First-principles data

Task: estimate the GGA-PBE result for BeP2N4 (space group I-42d).
Answer: shear elastic modulus 168 GPa and Young's modulus 409 GPa

Q: What does r²SCAN give for MoGaGe (space group Fdd2, no. 43)?
A: The shear elastic modulus is 104 GPa and the Young's modulus is 259 GPa.

Q: What does r²SCAN give for GdYH<sub>4</sub> (space group P4/mmm, no. 123)?
A: The shear elastic modulus is 55 GPa and the Young's modulus is 134 GPa.

Task: estimate the GGA-PBE result for Sm<sub>3</sub>Ni<sub>5</sub>Zn (space group P-3m1, no. 164).
Answer: shear elastic modulus 34 GPa and Young's modulus 93 GPa